First-principles data

crystal, symmetry, system, theory, remark, result
Si2CGe, P63mc, "B substituting for C, 1 in 8", GFN1-xTB (tight binding), -, density of states within about 0.4 eV of the Fermi energy 0.135 states/eV per atom
orthorhombic AlGaN2, "C222, No. 21", "neutral Va_Al defect, -1.5% equibiaxial strain in (110) ∥ cubic {100}, supercell size: 32 atoms, pure elemental reservoirs", PBE+D3, doubtful: it includes the strain energy of another functional's geometry, ΔEf 9.14 eV